First-principles data

Calculations on a Si₂Ge≡Ge• centre near the SiO2/relaxed Si0.75Ge0.25(001) interface (0.9 Å into the Si0.75Ge0.25 from interface 1, total charge 0, reaction: Ge• + HF → Ge-F + H) with LC-ωPBE (remark: one path at one site in one model; the released atom ends up bonded, not free; not checked against measurements) yield an initial-state energy relative to the isolated neutral dangling bond and gas-phase HF of -0.02 eV and an apparent reaction barrier measured from the isolated neutral dangling bond and gaseous HF of 1.62 eV.